Computed values

Crystal	System	Functional	Remark	Energy of the Cu_Ru–V_Ru pair relative to the most stable Cu state there [eV]
Cu diffusion along the coincidence interface of Ru(0001) with N-terminated WC-type TaN(0001)	matched at 16:13 surface cells, rotated by 13.9°, TaN strained by 2.2% and 2.2%	r2SCAN	this method missed its lab check; an idealized interface; not relaxed in its magnetic state	0.52